When conduction electrons in Ba3W2O9 [No. 167] is calculated with r2SCAN with spin–orbit coupling (remark: The electrons are so heavy that they may hop rather than move in bands, which the calculation assumes), the Seebeck coefficient at 600 K and a carrier concentration of 1e+18 cm⁻³ is -774 μV/K, the Seebeck coefficient at 600 K and a carrier concentration of 1e+19 cm⁻³ is -576 μV/K, the Seebeck coefficient at 600 K and a carrier concentration of 1e+20 cm⁻³ is -377 μV/K and the Seebeck coefficient at 600 K and a carrier concentration of 1e+21 cm⁻³ is -176 μV/K.
We ran HSE06 with spin–orbit coupling on hole carriers in BaSr5O6 [No. 12] and found that its Seebeck coefficient at 600 K and a carrier concentration of 1e+18 cm⁻³ is 784 μV/K, its Seebeck coefficient at 600 K and a carrier concentration of 1e+19 cm⁻³ is 586 μV/K, its Seebeck coefficient at 600 K and a carrier concentration of 1e+20 cm⁻³ is 388 μV/K and its Seebeck coefficient at 600 K and a carrier concentration of 1e+21 cm⁻³ is 194 μV/K.
When hole carriers in Li4(OH)3Br [No. 11] is calculated with r2SCAN with spin–orbit coupling (remark: The holes are so heavy that they may hop rather than move in bands, which the calculation assumes), the Seebeck coefficient at 600 K and a carrier concentration of 1e+18 cm⁻³ is 818 μV/K, the Seebeck coefficient at 600 K and a carrier concentration of 1e+19 cm⁻³ is 619 μV/K, the Seebeck coefficient at 600 K and a carrier concentration of 1e+20 cm⁻³ is 422 μV/K and the Seebeck coefficient at 600 K and a carrier concentration of 1e+21 cm⁻³ is 229 μV/K.
When conduction electrons in CdSnAsP [No. 9] is calculated with HSE06 with spin–orbit coupling, the Seebeck coefficient at 600 K and a carrier concentration of 1e+18 cm⁻³ is -237 μV/K and the Seebeck coefficient at 600 K and a carrier concentration of 1e+19 cm⁻³ is -92 μV/K.
We ran r2SCAN with spin–orbit coupling on hole carriers in CsCO2N5 [No. 15] (remark: The holes are so heavy that they may hop rather than move in bands, which the calculation assumes) and found that its Seebeck coefficient at 600 K and a carrier concentration of 1e+18 cm⁻³ is 872 μV/K, its Seebeck coefficient at 600 K and a carrier concentration of 1e+19 cm⁻³ is 674 μV/K, its Seebeck coefficient at 600 K and a carrier concentration of 1e+20 cm⁻³ is 475 μV/K and its Seebeck coefficient at 600 K and a carrier concentration of 1e+21 cm⁻³ is 274 μV/K.
We ran r2SCAN with spin–orbit coupling on conduction electrons in calcium scandate [No. 63] and found that its Seebeck coefficient at 600 K and a carrier concentration of 1e+18 cm⁻³ is -583 μV/K, its Seebeck coefficient at 600 K and a carrier concentration of 1e+19 cm⁻³ is -386 μV/K, its Seebeck coefficient at 600 K and a carrier concentration of 1e+20 cm⁻³ is -197 μV/K and its Seebeck coefficient at 600 K and a carrier concentration of 1e+21 cm⁻³ is -64 μV/K.
We ran HSE06 with spin–orbit coupling on hole carriers in Ga2TeSe2 [No. 109] and found that its Seebeck coefficient at 600 K and a carrier concentration of 1e+18 cm⁻³ is 557 μV/K, its Seebeck coefficient at 600 K and a carrier concentration of 1e+19 cm⁻³ is 363 μV/K, its Seebeck coefficient at 600 K and a carrier concentration of 1e+20 cm⁻³ is 196 μV/K and its Seebeck coefficient at 600 K and a carrier concentration of 1e+21 cm⁻³ is 98 μV/K.
We ran HSE06 with spin–orbit coupling on conduction electrons in CaWON2 [No. 1] and found that its Seebeck coefficient at 600 K and a carrier concentration of 1e+18 cm⁻³ is -614 μV/K, its Seebeck coefficient at 600 K and a carrier concentration of 1e+19 cm⁻³ is -417 μV/K, its Seebeck coefficient at 600 K and a carrier concentration of 1e+20 cm⁻³ is -230 μV/K and its Seebeck coefficient at 600 K and a carrier concentration of 1e+21 cm⁻³ is -72 μV/K.
We ran hybrid DFT (HSE06) on hole carriers in pyrochlore Nd2Pt2O7 and found that its Seebeck coefficient at 600 K and a carrier concentration of 1e+18 cm⁻³ is 771 μV/K, its Seebeck coefficient at 600 K and a carrier concentration of 1e+19 cm⁻³ is 572 μV/K, its Seebeck coefficient at 600 K and a carrier concentration of 1e+20 cm⁻³ is 374 μV/K and its Seebeck coefficient at 600 K and a carrier concentration of 1e+21 cm⁻³ is 178 μV/K.
When hole carriers in InTiSbO6 [No. 163] is calculated with HSE06 with spin–orbit coupling, the Seebeck coefficient at 600 K and a carrier concentration of 1e+18 cm⁻³ is 854 μV/K, the Seebeck coefficient at 600 K and a carrier concentration of 1e+19 cm⁻³ is 656 μV/K, the Seebeck coefficient at 600 K and a carrier concentration of 1e+20 cm⁻³ is 458 μV/K and the Seebeck coefficient at 600 K and a carrier concentration of 1e+21 cm⁻³ is 260 μV/K.
When electrons in BaWN3 [C2/m] is calculated with HSE06 with spin–orbit coupling, the Seebeck coefficient at 600 K and a carrier concentration of 1e+18 cm⁻³ is -753 μV/K, the Seebeck coefficient at 600 K and a carrier concentration of 1e+19 cm⁻³ is -554 μV/K, the Seebeck coefficient at 600 K and a carrier concentration of 1e+20 cm⁻³ is -356 μV/K and the Seebeck coefficient at 600 K and a carrier concentration of 1e+21 cm⁻³ is -159 μV/K.
We ran HSE06 with spin–orbit coupling on conduction electrons in LiMg2RuH7 [No. 194] and found that its Seebeck coefficient at 600 K and a carrier concentration of 1e+18 cm⁻³ is -672 μV/K, its Seebeck coefficient at 600 K and a carrier concentration of 1e+19 cm⁻³ is -474 μV/K, its Seebeck coefficient at 600 K and a carrier concentration of 1e+20 cm⁻³ is -280 μV/K and its Seebeck coefficient at 600 K and a carrier concentration of 1e+21 cm⁻³ is -117 μV/K.
When hole carriers in YCuO3 [No. 57] is calculated with r2SCAN with spin–orbit coupling (remark: The undoped crystal's own electrons and holes change the coefficient by 10 μV/K or more up to 10¹⁸ per cm³ at 900 K, and the second set's often at heavier doping and lower temperature too. Those values hang on the gap, and on giving electrons and holes the same relaxation time. r2SCAN usually makes a gap too narrow. HSE06 gives these bands a gap of 2.53 eV), the Seebeck coefficient at 600 K and a carrier concentration of 1e+18 cm⁻³ is 735 μV/K, the Seebeck coefficient at 600 K and a carrier concentration of 1e+19 cm⁻³ is 537 μV/K, the Seebeck coefficient at 600 K and a carrier concentration of 1e+20 cm⁻³ is 342 μV/K and the Seebeck coefficient at 600 K and a carrier concentration of 1e+21 cm⁻³ is 164 μV/K.
We ran r2SCAN with spin–orbit coupling on electrons in SrTa2N4 [Cmcm] (remark: The undoped crystal's own electrons and holes change the coefficient by 10 μV/K or more up to 10¹⁸ per cm³ at 600 K and up to 10¹⁹ at 900 K, and the second set's often at heavier doping and lower temperature too. Those values hang on the gap, and on giving electrons and holes the same relaxation time. r2SCAN usually makes a gap too narrow. HSE06 gives these bands a gap of 1.15 eV) and found that its Seebeck coefficient at 600 K and a carrier concentration of 1e+18 cm⁻³ is -477 μV/K, its Seebeck coefficient at 600 K and a carrier concentration of 1e+19 cm⁻³ is -312 μV/K and its Seebeck coefficient at 600 K and a carrier concentration of 1e+20 cm⁻³ is -134 μV/K.
When conduction electrons in β-lead fluoride is calculated with HSE06 with spin–orbit coupling, the Seebeck coefficient at 600 K and a carrier concentration of 1e+18 cm⁻³ is -674 μV/K, the Seebeck coefficient at 600 K and a carrier concentration of 1e+19 cm⁻³ is -476 μV/K, the Seebeck coefficient at 600 K and a carrier concentration of 1e+20 cm⁻³ is -280 μV/K and the Seebeck coefficient at 600 K and a carrier concentration of 1e+21 cm⁻³ is -109 μV/K.
When hole carriers in uklonskovite (NaMg(SO4)F·2H2O) is calculated with r2SCAN with spin–orbit coupling (remark: The holes are so heavy that they may hop rather than move in bands, which the calculation assumes), the Seebeck coefficient at 600 K and a carrier concentration of 1e+18 cm⁻³ is 804 μV/K, the Seebeck coefficient at 600 K and a carrier concentration of 1e+19 cm⁻³ is 605 μV/K, the Seebeck coefficient at 600 K and a carrier concentration of 1e+20 cm⁻³ is 407 μV/K and the Seebeck coefficient at 600 K and a carrier concentration of 1e+21 cm⁻³ is 208 μV/K.